{"formula": "gamma-nitrogen (N)", "xc": "PBEsol+D3(BJ)", "remark": "doubtful: it includes the strain energy of another functional's geometry", "relative energy E_rel (reference: Immm structure) [meV/atom]": -10.11}